1. bare (0001) β-Si3N4, surface N atom (bonded to 2 Si, and to C of the adsorbate; 0.4 Å below the adsorbate-free surface's top heavy atom) beside intact adsorbed CO, 0.67 nm⁻² coverage: r2SCAN+rVV10 (remark: the surface is metastable, as it has a lower form) minimum bond distance r_min(N–Si) 1.72 Å, N-Si bond length (max) 1.76 Å, distance from surface N to the bonded C atom of the adsorbate 1.33 Å